First-principles data

formula & space group & case & method & remark & result \\
\hline
surface-hydroxylated m-HfO₂(001) (7.6 OH_br/nm²) & - & C atom (in C4HF6; bonded to 2 F and C, and to O of the surface) of reacted hexafluorobutadiene (turned into C4HF6 (with H from the slab, on Hf and O)), coverage 0.95 per nm² & r2SCAN+rVV10 & other products may be lower & shortest C-F bond distance 1.36 Å; maximum C–F bond length 1.38 Å; carbon–carbon bond length 1.53 Å; adsorbate–surface C–O bond length 1.34 Å; vertical offset Δz from the highest non-H atom of the pre-adsorption surface 1.2 Å \\
dizinc stannate & P4₁22, no. 91 & titanium substitutional on zinc (Ti_Zn), on the 4a site with 6 O neighbours at a mean 2.13 Å & HSE06 & less sure for a partly filled d or f shell; the host's gap may be too narrow; this method missed its lab check & (+/2+) level relative to the valence band maximum 2.78 eV; (+/2+) level's depth below the conduction band minimum 0.53 eV \\